According to HSE, Co substituting for Pd (next to 4 Pd and 8 V) in V2Pd3 in I4/mmm (1 in 15) has a DOS within ~0.4 eV of EF of 0.623 states/eV per atom.
At the GGA-PBEsol level, tetragonal Co3Ga in I4/mmm, no. 139 shows an average volume per atom of 11.0 Å³ per atom.
At the GGA-PBEsol level, orthorhombic KP (potassium monophosphide) in P212121, no. 19 shows a calculated band gap of 1.05 eV.
According to SevenNet-l3i5 (machine-learned potential), Zr4Pt2NiPd in Pm has a compression modulus of 144 GPa.
At the rVV10 level, monoclinic BaBi2O4 in C2/m, no. 12 shows a calculated smallest valence-to-conduction band gap at the same k-point of 2.322 eV.
At the r²SCAN level, a gallium substitutional on silver in CuAl2-type AgIn2 (1/8 substitution) (remark: doubtful: the k-mesh, or the interpolation on it, may be too coarse) shows a unit-cell parameter a of 6.886 angstrom and a c of 5.702 angstrom.
According to HISS, trigonal LaRhSn in P31m, no. 157 has a DOS within ~0.4 eV of EF of 0.487 states/eV per atom.
According to MACE-MPA-0 (machine-learned potential), a zinc substitutional on gallium (4-fold site) in orthorhombic Sr2Au4Ga3Ge in C222, no. 21 (1/9 substitution) has a substitution energy E_sub of 0.14 eV.
According to HISS, Pd3Ni3Ag2AuIn6 in R3 has a DOS within ~0.4 eV of EF of 0.351 states/eV per atom and an E_mix (ref. PdNiAuIn2 and PdNiAgIn2, both P3m1) of 1.275 meV atom⁻¹.
At the HSE level, orthorhombic V5Cu(010) in Cmmm, no. 65 (film thickness 12.0 Å) shows a DOS within ~0.2 eV of EF of 1.028 states/eV per atom.
According to r²SCAN+SOC, the (11-20) surface of WTiSiC3 in P3m1 (7.9 Å film) has a DOS within ~0.2 eV of EF of 0.293 states/eV per atom.
According to HSE, a neutral missing copper atom in trigonal Ti2Rh3Cu in P-3m1, no. 164 (supercell of 36 atoms) has a DOS within ~0.4 eV of EF of 0.247 states/eV per atom.
According to r²SCAN, hexagonal Co3Ni3Cu(10-10) in P63/m, no. 176 (film thickness 11.3 Å) has a DOS within ~0.2 eV of EF of 0.856 states/eV per atom, a spin polarization ratio near the Fermi energy of -70.88 % and a largest local magnetic moment (spin contribution) of 2.152 Bohr magnetons.
At the EAM (force field) level, orthorhombic WCo5Pt6(010) in Cmmm, no. 65 (film thickness 5.7 Å) shows a surface energy of 2.31 J m⁻².
According to HSE, a film, in (010) orientation, of GdSi (gadolinium monosilicide) (with a thickness of about 8 Å) has a net magnetization of 3.77 μB/atom.
According to r²SCAN+D3(BJ), Zr2TiSnTe8 in P2/m has a DOS within ~0.4 eV of EF of 0.376 states/eV per atom.
According to r²SCAN, orthorhombic RuB2 (ruthenium diboride) in Pmmn, no. 59 has a DOS within ~0.2 eV of EF of 0.193 states/eV per atom.
According to r²SCAN, an arsenic substitutional on antimony in hexagonal Sc4SbS3 in P63/mmc, no. 194 (1/6 substitution) has a unit-cell parameter a of 3.773 angstrom, a c of 24.97 angstrom, a doped-site bond distance d_avg, averaged over the 6 nearest neighbours of 2.761 angstrom and a volume change per atom of -0.670 %.
According to GGA-PBEsol, a chlorine substitutional on fluorine in rhombohedral CsReF6 in R-3, no. 148 (1/18 substitution) has a unit-cell parameter a of 8.144 angstrom, a c of 8.241 angstrom, a mean shortest interatomic distance from the doping site of 2.289 angstrom and a volume change per atom of 5.350 %.
According to HSE, a film, in (010) orientation, of MnPdTe4 (approximately 8 Å in thickness, {11-20}-oriented with respect to the parent hexagonal axes) has a calculated band gap of 0.00 eV.
At the r²SCAN level, orthorhombic Ta3Nb2C5(010) in Immm, no. 71 (film thickness 4.4 Å) shows a DOS within ~0.2 eV of EF of 0.327 states/eV per atom.
According to GGA-PBEsol, monoclinic RuRhCr2P4 in Pm, no. 6 (remark: not the ground state) has a DOS within ~0.4 eV of EF of 0.688 states/eV per atom, a spin polarization ratio near the Fermi energy of -3.68 %, a Hill shear modulus of 106.2 GPa, a VRH-averaged elastic modulus E of 268.7 GPa, a highest Γ-point phonon frequency of the simulation cell of 440.6 1/cm and a largest local magnetic moment (spin contribution) of 0.812 Bohr magnetons.
At the GGA-PBEsol level, orthorhombic MnFe6Al5(010) in Cmmm, no. 65 (film thickness 18.0 Å) shows a DOS within ~0.2 eV of EF of 1.164 states/eV per atom, a spin polarization ratio near the Fermi energy of -20.41 % and a largest local magnetic moment (spin contribution) of 1.884 Bohr magnetons.
According to HSE, the (100) surface of AuAsTe in C2/m (22.9 Å film) has a calculated band gap of 0.00 eV.